DFT results

crystal	symmetry	system	functional	average volume per atom [A^3/atom]
tetragonal TaRu₅ intermetallic	P4/mmm	-	rMS-RPBEl	14.3
monoclinic calcium metavanadate	C2/m	+0.5% uniaxial deformation along [001]	vdW-DF2	15.1
trigonal MgTlO₆I	P312	pressure: 4 GPa	LDA	11.5
CuCdAlS3	Cm	-	optB88-vdW	21.3
cubic cobalt nickel silicide (Co₃NiSi₈)	Pm3̄m	biaxial ε∥ = +4.5%, (110) plane	HSE	13.0
rhombohedral SrCu₃ intermetallic	R3̄m	-	GAM	21.6
Cs3SbF6	R3	-	r²SCAN	23.5
trigonal Re₂STe₃	P3̄m1	-	r2SCAN+rVV10	23.8
orthorhombic Ca₂CdCuGa₆ intermetallic	C222	-	HSE	19.9
tetragonal HfTi₂Ru intermetallic	P4/mmm	-	r2SCAN+rVV10	16.8
tetragonal Ag₂CdSiO₄	I4̄2m	-	r²SCAN	14.1
orthorhombic Y₂Cu₂In intermetallic	Immm	-	r²SCAN	21.1
monoclinic Sn₂GeSi	C2	+1.2% uniaxial deformation along [100]	GFN1-xTB (tight binding)	27.6
monoclinic potassium tantalum niobium oxide (K₂TaNbO₆)	Cm	-	MACE-MPA-0+D3(BJ) (machine-learned potential)	13.1
monoclinic Sr₂OBrI	C2/m	-	r2SCAN+D4	32.8
tetragonal AlB₂P₂As	I4̄m2	biaxial ε∥ = +2%, (001) plane	r2SCAN-L	15.5